Calculated properties

Q: What does DD-RSH-CAM give for O vacancy in CaNb2O4 (Pbcm) (site 4d at 0.49 0.64 0.25)?
A: The photoluminescence linewidth at room temperature for recombination of a valence-band hole with the defect in charge state -1 is 0.34 eV.